Calculated properties

HSE06 gives an As dangling bond (backed by one Al, one Ga and one In) with added F near the interface of Al2O3 on As-terminated In0.5Ga0.5As(001) (within In₀.₅Ga₀.₅As at 0.8 Å from interface 2, formed by Al₂O₃ and the lower In₀.₅Ga₀.₅As(001) surface terminated by arsenic) (remark: one site in one model; the defect moves or rebonds away from this site; the site was built around H, so may be tight; a lower structure may be missing; the passivant doesn't stay bonded at the defect; not checked against measurements) a binding energy (positive if bound) relative to interstitial F 8.6 Å into the In0.5Ga0.5As (Fermi level at the VBM of In0.5Ga0.5As) of 0.82 eV and a binding energy (positive if bound) relative to interstitial F 8.6 Å into the In0.5Ga0.5As (Fermi level at mid-gap of In0.5Ga0.5As) of 1.21 eV.